DFT results

LaScCu₂O₄ (P3̄m1)
functional: DFT-HSE06
calculated minimum direct energy gap: 3.640 eV

Ba₂Rh₂Zn (R3̄m)
functional: DFT-PBEsol
density of states N(E) averaged over approximately EF ± 0.2 eV: 0.952 states/eV per atom
second-order elastic constant C11: 74.58 GPa
second-order elastic constant C12: 16.40 GPa
second-order elastic constant C13: 2.48 GPa
second-order elastic constant C33: 17.23 GPa
second-order elastic constant C44: -2.76 GPa

ordered LiTlS₀.₅Te₁.₅ (C2)
functional: DFT-r2SCAN
CBM effective mass: 0.20 mₑ

Sr₂SeH₂ (I4/mmm)
functional: MACE-MPA-0 (machine-learned potential)
formation energy per atom: -1.2 eV per atom